hexagonal TaWCo₆ (P6̄m2, #187) by PBE => volume 12 A^3/atom
In4YSc3N8 (P3m1) by HSE06 => calculated energy band gap 1.9 eV